Task: estimate the HISS result for an O vacancy with 2 of its neighboring O swapped for 2 N, near the a-HfO2/a-Al2O3 interface (0.1 Å into the amorphous Al2O3 from interface 1) (remark: one site in one model; shallow levels aren't counted; the defect moves or rebonds away from this site; includes a wider rearrangement of the stack; a more oxidized form may be more stable).
Answer: preferred charge state for a Fermi level at the valence band top of amorphous HfO2 6 e and thermodynamically stable charge state for EF at the a-HfO2 CBM -2 e